Simulation summary

Within PBEsol on rescaled r2SCAN geometries, a freestanding (110) thin film (t = 2.34 nm) of intermetallic AuAl2 in Fm-3m, cubic (conduction along [001] at 300 K, 11 atomic planes thick) (remark: not checked against measurements) is found to have a ballistic-limit G/W of 16.6 G₀/nm, a Sharvin conductance per unit area of 0.552 ×10¹⁵ S/m², a bulk-normalized ballistic conductance per area of 0.744 and a conductivity relative to bulk at the same constant relaxation time of 0.513.
One triplet O2 molecule in amorphous phase of GeS2 (at the limiting aperture of a single model cell, centered 2.42 Å from the closest atom of the undeformed glass, with a nearest contact of 2.94 Å from diffusant O to network S) was studied in PBE0-D3(BJ) on r2SCAN+rVV10 geometries (remark: not checked against measurements; a learned potential made the glass; the search can miss sites where the gas takes an electron or reacts; the top is approximate, as no saddle converged), where its activation energy of permeability (peak of the lowest-barrier path across the glass, gas-phase reference) equals 0.48 eV and its migration energy Em (deepest site to the peak of the lowest-barrier path across the glass) equals 0.65 eV.
An F atom (bonded to 3 Co of the surface) of the adsorbed product of the step WF6 → WF5* + F* on bare Co(0001) (coverage 1.19 per nm²) was studied in r2SCAN ΔSCF on r2SCAN+rVV10 geometries (remark: its lab check passed, but had no case like this; the product may have lower forms), where its BE(F 1s) relative to the Fermi edge with single-line experimental calibration equals 683.78 eV.
Within DFT-r2SCAN, interstitial H in amorphous In-Al-Zn oxide (In:Al:Zn = 3:1:2) (charge +1, as a hydroxyl whose O is bonded to In at 2.23 Å, In at 2.25 Å, In at 2.29 Å, with the next O 2.7 Å from H) (remark: a learned potential made the glass; this method's wavenumbers just missed their lab check) is found to have a ν_O-H (harmonic) of 3687 cm-1, a bond length d(O-H) of 0.970 Å and a Bader charge of the hydrogen atom of 0.58 e.
Within binary-encounter-Bethe (BEB) theory on Hartree-Fock orbitals with an ωB97M-V threshold, gaseous Co(MeCp)(chd) (name: (1,3-cyclohexadiene)(methylcyclopentadienyl)cobalt) (remark: not checked against measurements; its ionization threshold is unsure) is found to have a Maxwellian EII rate coefficient at kT_e = 2 eV of 1.3e-15 m³/s, a Maxwellian EII rate coefficient at kT_e = 3 eV of 7.9e-15 m³/s, a Maxwellian EII rate coefficient at kT_e = 5 eV of 4.2e-14 m³/s and a Maxwellian EII rate coefficient at kT_e = 10 eV of 2e-13 m³/s.
Vacancy-assisted Zn migration in IrSi (iridium silicide) in Pnma, orthorhombic (at a Si lattice site with a paired Si vacancy, cell axes ordered b < a < c) was studied in DFT-r2SCAN (remark: not checked against measurements), where its solute–vacancy binding energy (positive = attractive) equals 0.23 eV.
Within r2SCAN-D4/SMD//B3LYP-D4, Si–C bond breaking by HF2⁻ ions in aqueous solution for Si(OH)3–C2H5, a cluster model of an unexposed or plasma-treated low-k dielectric film (3 extra explicit H2O, [etchant] = 1 M, associative pathway) (remark: this method missed its lab check) is found to have a Gibbs free energy of association of the separated reactants into the reactant complex at 25 °C of -2.9 kJ mol⁻¹, a G(TS1) − G(separated reactants) for Si–F formation at 25 °C of 63.5 kJ mol⁻¹, a ΔGIM relative to the sum of the isolated reactants (adduct intermediate, T = 25 °C) of 44.6 kJ mol⁻¹, a ΔG of TS2 vs. separated reactants (Si–C cleavage + H transfer, 25 °C) of 140.8 kJ mol⁻¹ and a G_rel of the product complex (25 °C, reference: infinitely separated reactants) of -106.8 kJ mol⁻¹.
Within ωB97M-V//ωB97X-D3(BJ), the gas-phase ligand exchange Cu(dmap)2 + BCl3 → Cu(dmap)Cl + BCl2OCH(CH2N(CH3)2)(CH3) (dmap: 1-dimethylamino-2-propoxide) is found to have an Eckart tunneling correction factor for the highest transition state at 100 °C of 1, an Eckart tunneling correction factor for the highest transition state at 200 °C of 1, an Eckart tunneling correction factor for the highest transition state at 300 °C of 1 and an Eckart tunneling correction factor for the highest transition state at 400 °C of 1.
Within r2SCAN on r2SCAN+rVV10 geometries, an O atom (bonded to O, and to Si of the surface) of intact adsorbed O3 on dehydrated a-SiO2 (strained, exposed Si sites, 1.4 free OH nm⁻²) (coverage = 0.69/nm2) (remark: one small patch, and a learned potential made the glass; the surface is metastable, as it has a lower form) is found to have an atoms-in-molecules (AIM) charge on O in the ground state of -0.66 e.
Within DD-r2SCAN, the W_Ge defect in rutile GeO2 in P4_2/mnm, tetragonal (total magnetic moment 1 μB for q = +1 and 2 μB for q = 0) is found to have an E(+1/0) - E_VBM of 3.82 eV and a donor ionization energy (+1/0) of 1.18 eV.
Within PBE0-D3(BJ)//ωB97X-D3(BJ), the gas-phase ligand-exchange reaction SiF4 + SiCl4 → SiClF3 + SiCl3F (remark: not checked against measurements) is found to have an enthalpic barrier at 298 K from infinitely separated reactants along the singlet reaction path of 168.6 kJ mol⁻¹.
gaseous WOCl4(PMe3) (name: tetrachlorooxo(trimethylphosphine)tungsten) was studied in G0W0@ωB97X-D3(BJ)//ωB97X-D3(BJ) (remark: not checked against measurements), where its binding energy of occupied level 13, counted from the highest, with levels of like energy grouped equals 13.3 eV, its binding energy of occupied level 14, counted from the highest, with levels of like energy grouped equals 13.8 eV, its binding energy of occupied level 15, counted from the highest, with levels of like energy grouped equals 14.2 eV, its binding energy of occupied level 16, counted from the highest, with levels of like energy grouped equals 14.2 eV, its binding energy of occupied level 17, counted from the highest, with levels of like energy grouped equals 14.6 eV and its binding energy of occupied level 18, counted from the highest, with levels of like energy grouped equals 14.7 eV.
The reaction Si2H6(g) + H* → SiH3* + SiH4(g) (exchange with a surface group; the molecule's Si atom gives one of its own H atoms to the leaving group, and takes the surface's) at a surface Ge atom next to Si on hydrogen-covered silicon (001) 2×1 surface (2.36 nm² surface cell) was studied in RPBE//r2SCAN+rVV10 (remark: not checked against measurements; a higher saddle may lie on the way), where its reverse reaction barrier, largest minimum-to-saddle-point rise equals 1.90 eV.
Within LC-ωPBE-D3(BJ)/SMD//B3LYP-D4, the cleavage of the Ga–N bond by aqueous HF2⁻ in the GaF2(H2O)-NHGa(OH)2(H2O) cluster model of GaN (3 added explicit waters, c(etchant) = 1 mol/L, via initial addition of the new group to the metal) (remark: this method missed its lab check; no saddle was found, so a constrained structure stands in for it; includes the metal's uptake of water; the metal may hold too few waters; forms with a further bridge, which can be much lower, were left out) is found to have a G_rel of the 3rd TS (Ga-N bond-breaking step, T = 25 °C, zero at isolated reactants) of 35.8 kJ mol⁻¹.
the intermediate in the aqueous cleavage of the Ge-F bond of Ge(OH)3-F by HF with H3O⁺ (3 further explicit waters, etchant at 1 mol/L, its parts already together, associative path; at this point: adduct) was studied in B3LYP-D4/C-PCM, where its Ge–F distance to the leaving group equals 1.837 Å.
Within LAK on r2SCAN geometries, an O atom (bonded to 4 In; 2.78 Å from the defect) at an O vacancy holding two H (charge 0; as two H on metals; the missing O was bonded to 2 In and 1 Zn; nearest metals Zn at 1.9 Å, In at 2.2 Å, In at 2.4 Å, Zn at 3.2 Å and In at 3.4 Å) in a-InZnO (In:Zn = 5:1) (remark: such values missed their lab check; a learned potential made the glass; the structure isn't a minimum in HSE06) is found to have an electric quadrupole coupling constant C_Q of the O-17 nucleus of 1.67 MHz.
Within DFT-HSE06, the Te_Si-Pt_Si complex in Si (minimum-energy configuration at every charge state) (remark: the spin is unsure) is found to have a defect level E(+1/0) − Ev, hydrostatic strain with ΔV/V₀ = -1.5% of 0.623 eV, a defect level E(+1/0) − Ev, hydrostatic strain with ΔV/V₀ = +1.5% of 0.630 eV, a charge transition level ε(+1/0) relative to the VBM at -2% biaxial strain in the (001) plane, most favorable defect orientation of 0.490 eV, a charge transition level ε(+1/0) relative to the VBM at +2% biaxial strain in the (001) plane, most favorable defect orientation of 0.386 eV, a Fermi level above EV at which the stable charge state changes between +1 and 0, for the lowest-energy defect orientation at -1% strain under uniaxial stress along [110] of 0.529 eV and a Fermi level above EV at which the stable charge state changes between +1 and 0, for the lowest-energy defect orientation at +1% strain under uniaxial stress along [110] of 0.570 eV.
The H_i-Al_Si complex in β-Si3N4 (M_tot = 0 μ_B at q = 0, M_tot = 1 μ_B at q = -1, metastable state at q = -1) was studied in DFT-r2SCAN (remark: one charge is never the lowest (negative U); one charge would lose its carrier to a band; such values missed their lab check), where its reorganization energy in charge state 0, from the optimized geometry of charge state -1 equals 1.81 eV, its SHR in charge state 0, from the geometry of charge state -1 equals 30, its ħΩ (charge 0, 0/-1 configuration coordinate) equals 57 meV, its ħΩ (charge -1, 0/-1 configuration coordinate) equals 49 meV and its PL band width W(0 K) for hole capture by the -1 state equals 0.86 eV.
interstitial nitrogen just below the scandium-terminated (010) surface of ScSi (axes c < a < b, the most weakly bound atom of an adsorbed layer of 10.3 N atoms/nm² (6 per cell), with the others left on the surface, most stable site up to 2.15 Å deep) was studied in rev-vdW-DF2 (remark: this method missed its lab check on pure metals), where its energy relative to the adsorbed state N* equals 0.35 eV.
Within PW6B95-D3(BJ)//ωB97X-D3(BJ), the product complex of the gas-phase protolysis Co(EtCp)2 + HI → Co(EtCp)I + EtCpH (doublet; EtCpH: 1-ethylcyclopentadiene) (remark: not checked against measurements) is found to have an enthalpy minus the summed enthalpies of the isolated reactants, all at 298 K of -46.3 kJ mol⁻¹.
F transfer to the surface (WO2F2* → WO2F* + F*) on the Si-terminated (112) slab of tetragonal WSi2 with a preadsorbed O layer of 4.8 atoms nm⁻² (surface cell area 1.24 nm²) was studied in r2SCAN+rVV10//rev-vdW-DF2 (remark: this method puts whole depositions too far uphill; the surface itself rearranges), where its energy of reaction with all species adsorbed separately equals -0.53 eV.
InGaZnO4 (R3m) with [Tl_Zn] = 7.7×10²⁰ cm⁻³ (6.25% of all Zn sites) (host crystal with unmixed Ga and Zn layers at its undoped r2SCAN lattice constants, regularly spaced neutral dopants, without spin-orbit effects) was studied in DFT-r2SCAN (remark: not checked against measurements), where its band-unfolding weight on the Fermi surface equals 58 %, its Tl character of the band at the Fermi surface equals 19 % and its projection of the pristine host band onto the atom the dopant replaces, at the Fermi surface equals 0.5 %.
An O atom (bonded to 3 In and 1 Zn; 3.53 Å from the defect) at an O vacancy (charge 0; the missing O was bonded to 3 In and 1 Zn; nearest metals In at 1.6 Å, In at 2.1 Å, In at 2.4 Å, Zn at 2.7 Å and In at 3.7 Å) in a-InZnO (In:Zn = 2:1) was studied in LAK on r2SCAN geometries (remark: such values missed their lab check; a learned potential made the glass; it may ionize in a larger cell), where its electric quadrupole coupling constant C_Q of the O-17 nucleus equals -1.21 MHz.
One H2O molecule in borosilicate glass with an atomic ratio B:Si = 4:15 (modeled as Si30B8O72) (guest in the most stable position of one cell, its centre 2.14 Å from the nearest atom of the empty glass, nearest guest–host pair O–B at 1.79 Å) was studied in PBE0-D3(BJ) on r2SCAN+rVV10 geometries (remark: not checked against measurements; the glass is a bond-switching model), where its solution energy E_sol (gas-phase reference, negative = bound) equals -0.46 eV.
Os on N's site in TaN in P-6m2 (rich limits set by the pure elements or spontaneous vacancies, ignoring other compounds) was studied in RPBE on r2SCAN geometries (remark: not checked against measurements; may not be converged with the cell's size), where its Os impurity formation energy in the Ta-rich limit, referenced to bulk Os equals 8.98 eV and its Os impurity formation energy in the N-rich limit, referenced to bulk Os equals 10.87 eV.
Within ωB97M-V//r2SCAN+rVV10, the ligand transfer O* + SOF2 → O-SOF* + F*, which hands F to a top Mo atom (originally bonded to 6 O) on α-MoO3 (010), clean surface (1.29 nm² surface cell) (remark: not checked against measurements; the slab may be too thin) is found to have an activation energy from the adsorbed state of 2.03 eV, a TS energy relative to separated reactants of 1.78 eV, an activation barrier in the reverse direction of 1.19 eV and an overall barrier height, max(Ej − Ei) for state j after state i of 2.03 eV.
Within r2SCAN+rVV10, one H2 molecule in amorphous phase of GeSe (transition state with closest guest–host pair H···Se at 2.54 Å, in one cell's bottleneck centred 2.11 Å from the nearest atom of the glass without the guest) (remark: a learned potential made the glass) is found to have a net Bader charge on the molecule of -0.04 e, a molecular bond distance d_mol of 0.746 Å, a displacement of the most displaced atom of the amorphous host of 0.60 Å and a strain energy of the glass network of 0.29 eV.
Within r2SCAN+rVV10, an O atom (bonded to C and Hf, and to Al of the surface) of intact adsorbed Hf(OEt)4 on amorphous Al2O3 with 7.2 OH per nm² (coverage 0.45 per nm²) (remark: one small patch, and a learned potential made the glass; the surface is metastable, as it has a lower form; a bond of the surface opens) is found to have a d(O–C) of 1.43 Å, a d(O–Hf) of 2.24 Å, a length of the O-Al bond to the substrate of 1.84 Å and a height above the topmost non-hydrogen atom of the adsorbate-free surface of -0.1 Å.
an SnS-type monolayer of SnSiTe2 (Si and Te above, Sn and Te below) (in a form with no polar shift, on the polar form's lattice) was studied in DFT-r2SCAN (remark: not checked against measurements; the gap closes away from the polar form, so it's sensitive to the k-mesh), where its energy measured from that of the polar phase equals 396.54 meV per 4-atom cell.
Within a collision-limit estimate on ωB97M-V//PBE0-D3(BJ), the gas-phase reaction HfMe(OMe)3 → Hf(OMe)3 + Me (remark: not checked against measurements) is found to have an upper-limit estimate of log10(k∞ / s⁻¹) at T = 200 °C of -17.4, an upper-limit estimate of log10(k∞ / s⁻¹) at T = 300 °C of -11.1 and an upper-limit estimate of log10(k∞ / s⁻¹) at T = 400 °C of -6.6.
The Mg_Ga-Be_Ga complex in GaN (gallium nitride) (total magnetic moment 1 μB for q = +1 and 0 μB for q = 0) was studied in DFT-HSE06 (remark: one charge is never the lowest (negative U); the spin is unsure), where its mass-weighted structural difference ΔQ = (Σ mi ΔR_i²)^½ between charge states +1 and 0 equals 2.01 amu^½ Å and its maximum atomic displacement between charge states +1 and 0 equals 0.17 Å.
An O atom (bonded to 4 Zn at 1.92 to 1.98 Å) in amorphous InGaZnO_x (In/Ga/Zn molar ratio 2/1/3) (undefected host, quenched structure no. 7) was studied in LAK on r2SCAN geometries (remark: such values missed their lab check; a learned potential made the glass; the sign means little, as η is near 1), where its electric quadrupole coupling constant C_Q of the O-17 nucleus equals -1.58 MHz.